HSE predicts that CsRb2HgH5 in I4/mcm has a calculated minimum direct band gap of 3.92 eV, a calculated E_g (with SOC) of 3.84 eV and a calculated direct band gap with SOC of 3.84 eV. r2SCAN+U gives Tl3UF7 in Cm a U local moment of 1.66 μB.